Calculated properties

crystal  symmetry  case  method  remark  result
B2 ScZn  -  -  rev-vdW-DF2  not checked against measurements  heat of formation at 298 K from harmonic phonons -0.401 eV per atom
Ru vacancy in a stack of amorphous SiO2 between Ru(0001) electrodes with 1.1 more O per nm²  -  electrode termination layer at interface 1, bonded to 1 O and 9 Ru atoms, sheet density 10.5×10¹³/cm²  DFT-r2SCAN  one site in one model; not checked against measurements  formation energy at the electrode's Fermi level (against hcp Ru) 1.09 eV
bare Si(100) in the p(2×2) buckled-dimer reconstruction  -  F atom (in FS; bonded to S) of reacted SF4 (split into FS (on Si) and 3 × F (on Si)), surface concentration Γ = 0.85 nm⁻²  r²SCAN ΔSCF on r²SCAN+rVV10 geometries  not checked against measurements; other products may be lower  initial-state part of the F 1s shift (relative to F bonded to S in gaseous SF4, the mean over its unlike such atoms) -1.15 eV
ordered Hf₀.₅Zr₀.₅O₂  Pc  Al_{Zr}, polar orthorhombic phase, Hf and Zr in alternate (001) planes, charge 0, spin 1/2, about C1 symmetry, nucleus: O with 1 Al at 1.99 Å, 1 Zr at 2.04 Å and 1 Hf at 2.15 Å, 2.45 Å from the atom with the most spin  DD-PBE0 on HSE06 geometries  a lower, rearranged state exists  Fermi contact hyperfine coupling a_iso of ¹⁷O -20.9 MHz; oxygen-17 anisotropic hyperfine constant b, defined by A∥ = a + 2b -19.9 MHz; ¹⁷O quadrupole coupling constant -1.49 MHz; spin-up minus spin-down electron count in the atom's Voronoi cell 0.117 electrons
gaseous Al(SiHCl2)(CH3)2  -  -  ωB97X-D3(BJ)  -  total dipole moment 3.07 D
adsorbed B atom on CoAl(110) with mixed Al–Co termination  -  -  RPBE//rev-vdW-DF2  the same calculation in rev-vdW-DF2 missed its lab check  formation energy with BH₃(g) and H₂(g) as reference states -0.73 eV
amorphous In-Ga-Zn oxide (In:Ga:Zn = 1:3:2)  -  O atom (bonded to 1 In, 1 Ga and 2 Zn; to 2 Ga and 1 Zn without the defect; 3.82 Å from the defect) at interstitial H (charge -1; as a hydroxyl; nearest metals Ga at 2.4 Å, In at 2.7 Å, In at 2.8 Å, Ga at 3.1 Å and Zn at 3.4 Å)  HSE06 on r²SCAN geometries  such values missed their lab check; a learned potential made the glass; metals trap two of the electrons, and in HSE06 such forms are almost never as stable as charge +1  ¹⁷O C_Q 2.04 MHz
atomic O adsorbed on Ru(0001) precovered with 3.9 CO per nm²  -  1.02 nm² cell  rev-vdW-DF2  this method missed its lab check on clean surfaces  formation energy with H₂O(g) and H₂(g) as reference states -0.54 eV; change in adsorption energy relative to the clean surface (positive = weaker binding) 0.09 eV